According to PBE0-D3(BJ)/SMD//B3LYP-D4, aqueous-phase silicon–oxygen bond scission by HF in silicon oxynitride modeled as the Si(NHSiH₃)(OSiH₃)(OH)-OSiH₃ cluster (3 further explicit waters, etchant at 1 mol/L, associative path) (remark: this method missed its lab check; the change with temperature is unreliable) has a log10 of the Eyring rate per bond in s⁻¹ (80 °C, 1 mol/L of etchant) of 2.8.
At the LC-ωPBE-D3(BJ)/SMD//B3LYP-D4 level, Ge-O bond breaking by OH⁻(aq) in GeO₂ modeled as a GeCl₃-OGeH₃ cluster (3 further explicit waters, etchant at 1 mol/L, associative path) (remark: this method missed its lab check; the change with temperature is unreliable) shows a log10 of the Eyring rate per bond in s⁻¹ (80 °C, 1 mol/L of etchant) of 3.9.